With DFT (r2SCAN), we obtain for Cu4ZnGe2S7 [#9] a bulk modulus B of 81 GPa.

With r2SCAN+rVV10, we obtain for a Cd2Sn2As3P(310) slab [#5] a γ_surf of 0.8 J/m².

With DFT (r2SCAN), we obtain for ZrSi2O6 [#15] an elongation of the Wulff shape of 1.203, an equilibrium crystal shape (ECS) flatness of 1.04, an area fraction of the dominant facet family in the Wulff shape of 43 %, a mean surface energy of the equilibrium morphology of 0.99 J/m², a ΔEf (5 nm particle) of -3.121 eV/atom and a Wulff crystal sphericity of 0.86.

With DFT (r2SCAN), we obtain for the (13-3) surface of Zn3Se2S [Cc] a γ_surf of 0.5 J/m².